DFT results

zircon-type TmVO4 by DFT-r2SCAN (remark: 4f moments left out) => magnetic moment 0.00 μB/atom